* dissociative electron capture by gaseous MoOClBr to give MoOCl⁻ and atomic bromine: B2GP-PLYP-D3(BJ)//ωB97X-D3(BJ) (remark: not checked against measurements; a ground state's spin is unsure) thermochemical threshold energy at 0 K 2.43 eV
* the gas-phase dissociative ionization e⁻ + BI2 → BI + I⁺ + 2 e⁻: ωB97M-V//ωB97X-D3(BJ) (remark: not checked against measurements) thermochemical threshold energy at 0 K 12.31 eV
* polar dissociation of an isolated SiH₃Cl molecule to SiH₂Cl⁺ and H⁻ by electron impact: ωB97M-V//ωB97X-D3(BJ) (remark: not checked against measurements) thermochemical threshold energy at 0 K 10.90 eV
* gas-phase dissociative ionization e⁻ + PH2(iPr) → PH(iPr)⁺ (rearranged) + H + 2 e⁻: PBE0-D3(BJ)//ωB97X-D3(BJ) (remark: not checked against measurements) thermochemical threshold energy at 0 K 11.03 eV
* gas-phase ion-pair formation e⁻ + AsH2(NEt2) → AsH(NEt2)⁺ + H⁻ + e⁻: B2GP-PLYP-D3(BJ)//ωB97X-D3(BJ) (remark: not checked against measurements) thermochemical threshold energy at 0 K 8.69 eV
* Br-atom loss on electron ionization of gaseous SiOBr (products: SiO⁺ + Br + 2 e⁻): B2GP-PLYP-D3(BJ)//ωB97X-D3(BJ) (remark: not checked against measurements) thermochemical threshold energy at 0 K 12.83 eV
* dissociative electron capture by gaseous SnCl₃(O₂CH) to form the SnCl₃⁻ anion and neutral O₂CH: B2GP-PLYP-D3(BJ)//ωB97X-D3(BJ) (remark: not checked against measurements) thermochemical threshold energy at 0 K -0.40 eV
* the gas-phase dissociative ionization e⁻ + AgMe → Ag⁺ + CH3 + 2 e⁻: PBE0-D3(BJ)//ωB97X-D3(BJ) (remark: not checked against measurements) thermochemical threshold energy at 0 K 9.36 eV
* gas-phase dissociative electron attachment e⁻ + GeCl3(OEt) → GeCl2(OEt)⁻ + Cl: ωB97M-V//ωB97X-D3(BJ) (remark: not checked against measurements) thermochemical threshold energy at 0 K 0.31 eV
* dissociative electron capture by gaseous RhCl(CO)₃ to give Rh(CO)₃⁻ and atomic chlorine: PBE0-D3(BJ)//ωB97X-D3(BJ) (remark: not checked against measurements) thermochemical threshold energy at 0 K 1.29 eV
* the gas-phase dissociative electron attachment e⁻ + ScCl3(OMe2) → ScCl3⁻ + Me2O: r²SCAN-D4//ωB97X-D3(BJ) (remark: not checked against measurements) thermochemical threshold energy at 0 K -0.37 eV
* gas-phase dissociative ionization e⁻ + ZrCpH3 → ZrH3⁺ + Cp + 2 e⁻: PBE0-D3(BJ)//ωB97X-D3(BJ) (remark: not checked against measurements) thermochemical threshold energy at 0 K 12.08 eV
* dissociative electron ionisation of isolated CoHCl₂ to CoHCl⁺ + Cl + 2e⁻ (cation rearranged): PBE0-D3(BJ)//ωB97X-D3(BJ) (remark: not checked against measurements) thermochemical threshold energy at 0 K 11.34 eV
* gas-phase dissociative electron attachment e⁻ + HfMe4 → HfMe3⁻ + CH3: B2GP-PLYP-D3(BJ)//ωB97X-D3(BJ) (remark: not checked against measurements) thermochemical threshold energy at 0 K 2.97 eV
* the gas-phase dissociative ionization e⁻ + SbCl2(OMe) → SbCl(OMe) + Cl⁺ + 2 e⁻: ωB97M-V//ωB97X-D3(BJ) (remark: not checked against measurements) thermochemical threshold energy at 0 K 16.54 eV
* gas-phase DEA reaction e⁻ + LaO → La + O⁻: r²SCAN-D4//ωB97X-D3(BJ) (remark: not checked against measurements; includes a large, rough spin-orbit shift; an atom's spin-orbit lowering may be too small) thermochemical threshold energy at 0 K 6.28 eV
* reaction Mo(OH)₄(g) + e⁻ → Mo(OH)₃(g) + OH⁻(g): ωB97M-V//ωB97X-D3(BJ) (remark: not checked against measurements) thermochemical threshold energy at 0 K 1.87 eV
* the gas-phase dissociative electron attachment e⁻ + tBuBr → tBu + Br⁻, parent molecule: tert-butyl bromide: PBE0-D3(BJ)//ωB97X-D3(BJ) (remark: not checked against measurements) thermochemical threshold energy at 0 K -0.42 eV
* the gas-phase ion-pair formation e⁻ + PtMe → Pt⁻ + CH3⁺ + e⁻: B2GP-PLYP-D3(BJ)//ωB97X-D3(BJ) (remark: not checked against measurements) thermochemical threshold energy at 0 K 10.78 eV
* polar dissociation of an isolated CHF₂CF₂CHF₂ molecule to CHF₂CF₂CHF⁺ and F⁻ by electron impact, parent molecule: 1,1,2,2,3,3-hexafluoropropane: PBE0-D3(BJ)//ωB97X-D3(BJ) (remark: not checked against measurements) thermochemical threshold energy at 0 K 10.84 eV
* dissociative electron capture by gaseous GaHBr₂ to give GaBr₂⁻ and atomic hydrogen: B2GP-PLYP-D3(BJ)//ωB97X-D3(BJ) (remark: not checked against measurements) thermochemical threshold energy at 0 K 0.01 eV
* gas-phase dissociative ionization e⁻ + 1-C4H8 → CH3CH2CHCH⁺ (rearranged) + H + 2 e⁻, parent molecule: 1-butene: r²SCAN-D4//ωB97X-D3(BJ) thermochemical threshold energy at 0 K 11.67 eV
* the gas-phase dissociative electron attachment e⁻ + GaCl(NMe3) → Ga(NMe3) + Cl⁻: PBE0-D3(BJ)//ωB97X-D3(BJ) (remark: not checked against measurements) thermochemical threshold energy at 0 K 1.25 eV
* dipolar dissociation (DD) channel e⁻ + TeH(SH) → [SH]⁻ + [TeH]⁺ + e⁻ (gas phase): B2GP-PLYP-D3(BJ)//ωB97X-D3(BJ) (remark: not checked against measurements) thermochemical threshold energy at 0 K 8.86 eV
* the gas-phase dissociative electron attachment e⁻ + RuO2Br2 → RuOBr2⁻ + O: CCSD(T)//ωB97X-D3(BJ) (remark: not checked against measurements; a large triples correction) thermochemical threshold energy at 0 K 1.03 eV
* the gas-phase dissociative electron attachment e⁻ + SiHEt2 → SiEt2⁻ + H: PBE0-D3(BJ)//ωB97X-D3(BJ) (remark: not checked against measurements) thermochemical threshold energy at 0 K 2.23 eV
* gas-phase ion-pair formation e⁻ + SiH3(SiMe3) → SiH3⁻ + SiMe3⁺ + e⁻: B2GP-PLYP-D3(BJ)//ωB97X-D3(BJ) (remark: not checked against measurements) thermochemical threshold energy at 0 K 8.23 eV
* gas-phase dissociative ionization e⁻ + NbMe → Nb⁺ + CH3 + 2 e⁻: r²SCAN-D4//ωB97X-D3(BJ) (remark: not checked against measurements; an atom's spin-orbit lowering may be too small) thermochemical threshold energy at 0 K 9.44 eV
* the gas-phase dissociative ionization e⁻ + HfH3Cl → HfH2Cl + H⁺ + 2 e⁻: ωB97M-V//ωB97X-D3(BJ) (remark: not checked against measurements) thermochemical threshold energy at 0 K 16.82 eV
* the gas-phase ion-pair formation e⁻ + Te(SiH3) → Te⁻ + SiH3⁺ + e⁻: CCSD(T)//ωB97X-D3(BJ) (remark: not checked against measurements) thermochemical threshold energy at 0 K 8.80 eV
* gas-phase dissociative ionization e⁻ + TiF4(thf) → TiF4 + THF⁺ + 2 e⁻, thf: tetrahydrofuran: ωB97M-V//ωB97X-D3(BJ) (remark: not checked against measurements) thermochemical threshold energy at 0 K 9.96 eV
* gas-phase dissociative electron attachment e⁻ + SiCl3(OiPr) → SiCl3 + OiPr⁻: ωB97M-V//ωB97X-D3(BJ) (remark: not checked against measurements) thermochemical threshold energy at 0 K 3.42 eV